{"formula": "Mg₂ScAs₂", "sg": "P3̄m1, trigonal", "xc": "r2SCAN+D3(BJ)", "mean density of states in a window of roughly ±0.2 eV centred on E_F [states/eV per atom]": 0.434}
{"formula": "Mn₃ZnGe₂", "sg": "P6/mmm, hexagonal", "case": "cell parameters taken from Mn₃SnGe₂", "xc": "WC", "mean density of states in a window of roughly ±0.2 eV centred on E_F [states/eV per atom]": 0.806, "spin polarisation of the electronic states near the Fermi level [%]": -14.04, "largest single-site spin moment (m_max) [μB]": 2.209}
{"formula": "MgLi₃", "sg": "Pm3̄m, cubic", "xc": "DFT (PBEsol)", "mean density of states in a window of roughly ±0.2 eV centred on E_F [states/eV per atom]": 0.471}
{"formula": "Na₂NiCuAs₂", "sg": "P6̄m2, hexagonal", "xc": "rMS-RPBEl", "mean density of states in a window of roughly ±0.2 eV centred on E_F [states/eV per atom]": 0.581}
{"formula": "full-Heusler FeCo₂Ge", "case": "ε_biax = +2% in the (001) plane", "xc": "r2SCAN meta-GGA", "mean density of states in a window of roughly ±0.2 eV centred on E_F [states/eV per atom]": 0.156, "average Fermi velocity [10⁵ m/s]": 9.739, "spin polarisation of the electronic states near the Fermi level [%]": 96.21, "largest single-site spin moment (m_max) [μB]": 3.108, "E_strain [meV/atom]": 7.839, "average in-plane normal stress (+ tensile, − compressive) [GPa]": 5.399}
{"formula": "Ir2InB", "sg": "Cmcm", "case": "+0.5% uniaxial strain along [010]", "xc": "DFT (PBEsol)", "remark": "doubtful: the average over energy may be far from the value at the Fermi level itself, and can even change the other way", "mean density of states in a window of roughly ±0.2 eV centred on E_F [states/eV per atom]": 0.312}
{"formula": "Ba₂IrHgN", "sg": "P4/mmm, tetragonal", "xc": "DFT-LDA", "mean density of states in a window of roughly ±0.2 eV centred on E_F [states/eV per atom]": 0.475, "G_Hill [GPa]": 32.75, "polycrystalline Young's modulus (Hill) [GPa]": 85.71, "single-crystal elastic constant C11 [GPa]": 111.8, "single-crystal elastic constant C12 [GPa]": 23.84, "single-crystal elastic constant C13 [GPa]": 38.16}
{"formula": "In₄GeS₃", "sg": "I4/mmm, tetragonal", "case": "pressurized to 0.5 GPa", "xc": "DFT (PBEsol)", "mean density of states in a window of roughly ±0.2 eV centred on E_F [states/eV per atom]": 0.260}
{"formula": "FeMn₂TiO₆", "sg": "R3, rhombohedral", "xc": "OFR2", "mean density of states in a window of roughly ±0.2 eV centred on E_F [states/eV per atom]": 0.453, "spin polarisation of the electronic states near the Fermi level [%]": -90.98, "largest single-site spin moment (m_max) [μB]": 4.116}
{"formula": "Hf₄Nb₄Mo", "sg": "I4/mmm, tetragonal", "xc": "optPBE-vdW", "mean density of states in a window of roughly ±0.2 eV centred on E_F [states/eV per atom]": 1.482}
{"formula": "Ca₂Pt₂In", "sg": "C2/c, monoclinic", "xc": "DFT (PBEsol)", "mean density of states in a window of roughly ±0.2 eV centred on E_F [states/eV per atom]": 0.344}
{"formula": "WPt4Ag3", "sg": "I4/mmm", "xc": "WC", "mean density of states in a window of roughly ±0.2 eV centred on E_F [states/eV per atom]": 0.544}
{"formula": "PtSn4-type IrSn₄", "case": "ε_biax = -1.2% in the (010) plane", "xc": "r2SCAN meta-GGA", "remark": "doubtful", "mean density of states in a window of roughly ±0.2 eV centred on E_F [states/eV per atom]": 0.327}
{"formula": "Ti₃Rh₂Cu₂Al", "sg": "Pmm2, orthorhombic", "xc": "LAK", "mean density of states in a window of roughly ±0.2 eV centred on E_F [states/eV per atom]": 0.811}
{"formula": "tetragonal TaRu", "case": "pressurized to 4 GPa", "xc": "HSE06 hybrid DFT", "mean density of states in a window of roughly ±0.2 eV centred on E_F [states/eV per atom]": 0.643, "average Fermi velocity [10⁵ m/s]": 7.837}
{"formula": "Ca2PdAu3In2", "sg": "P3m1", "case": "-1% biaxial strain in the (0001) plane", "xc": "TM", "mean density of states in a window of roughly ±0.2 eV centred on E_F [states/eV per atom]": 0.481}
{"formula": "TaAg₃", "sg": "Fm3̄m, cubic", "xc": "HSE06 hybrid DFT", "mean density of states in a window of roughly ±0.2 eV centred on E_F [states/eV per atom]": 0.331, "average Fermi velocity [10⁵ m/s]": 5.394, "G_Hill [GPa]": 36.14, "polycrystalline Young's modulus (Hill) [GPa]": 100.1, "single-crystal elastic constant C11 [GPa]": 246.3, "single-crystal elastic constant C12 [GPa]": 46.99}
{"formula": "TiMo₃", "sg": "R3̄m, rhombohedral", "case": "ε_biax = -1.5% in the (112̄0) plane", "xc": "r2SCAN meta-GGA", "mean density of states in a window of roughly ±0.2 eV centred on E_F [states/eV per atom]": 0.781, "average Fermi velocity [10⁵ m/s]": 5.400, "E_strain [meV/atom]": 8.149, "average in-plane normal stress (+ tensile, − compressive) [GPa]": -5.348}
{"formula": "W3Co2Al3", "sg": "P-62m", "case": "+2.4% biaxial strain in the (11-20) plane, other dimensions held", "xc": "HISS", "mean density of states in a window of roughly ±0.2 eV centred on E_F [states/eV per atom]": 0.339, "E_strain [meV/atom]": 26.02, "average in-plane normal stress (+ tensile, − compressive) [GPa]": 11.82}
{"formula": "Ti₂V₃Rh", "sg": "R3̄m, rhombohedral", "xc": "AM05", "mean density of states in a window of roughly ±0.2 eV centred on E_F [states/eV per atom]": 0.672}
{"formula": "Ti₂CrN₃", "sg": "I4/mmm, tetragonal", "case": "ε_biax = -2.25% in the (001) plane", "xc": "DFT (PBEsol)", "mean density of states in a window of roughly ±0.2 eV centred on E_F [states/eV per atom]": 0.352, "spin polarisation of the electronic states near the Fermi level [%]": -13.14, "largest single-site spin moment (m_max) [μB]": 1.918, "magnetocrystalline anisotropy energy E_MCA (positive favors an easy axis) [meV/atom]": 0.028, "uniaxial magnetocrystalline anisotropy constant K_u (positive for easy axis) [MJ/m³]": 0.521, "orbital magnetic moment of the most magnetic element [μB]": -0.034}
{"formula": "Zr₂GaB", "sg": "R3̄m, rhombohedral", "xc": "DFT (PBEsol)", "mean density of states in a window of roughly ±0.2 eV centred on E_F [states/eV per atom]": 0.464, "average Fermi velocity [10⁵ m/s]": 4.592, "G_Hill [GPa]": 60.06, "polycrystalline Young's modulus (Hill) [GPa]": 153.8, "single-crystal elastic constant C11 [GPa]": 221.2, "single-crystal elastic constant C12 [GPa]": 63.09}
{"formula": "Fe7Ru", "sg": "Fm-3m", "xc": "r2SCAN meta-GGA", "remark": "doubtful: the average over energy may be far from the value at the Fermi level itself, and can even change the other way", "mean density of states in a window of roughly ±0.2 eV centred on E_F [states/eV per atom]": 0.822}
{"formula": "Mg₂SnHg₂S₅", "sg": "R3m, rhombohedral", "case": "pressurized to 12 GPa", "xc": "HSE06 hybrid DFT", "mean density of states in a window of roughly ±0.2 eV centred on E_F [states/eV per atom]": 0.117}